Calculations on silver manganese fluoride (AgMnF4) (P2_1/c) with r2SCAN+U yield a theoretical Eg^dir of 1.37 eV.

With r2SCAN+rVV10, we obtain for In2SeS (P3m1) a theoretical Eg^dir of 1.63 eV.